DFT results

HSE gives a (1 1 1) slab of Sc6Ga2N (Fm-3m) (5.0 Å thick layer) an electronic DOS in a window of about ±0.2 eV centered on the Fermi energy of 1.015 states/eV per atom.
r²SCAN+SOC gives a (1 0 0) slab of Ir2PdSi2 (P4/mbm) (7.0 Å thick layer) an electronic DOS in a window of about ±0.2 eV centered on the Fermi energy of 0.471 states/eV per atom.